1. tetragonal Al2Ca4N [#141]: r²SCAN incompressibility 49 GPa
2. orthorhombic Au2CaP4 [#70]: HSE06 calculated smallest valence-to-conduction band separation at the same k-point 1.00 eV, calculated E_g (with SOC) 0.43 eV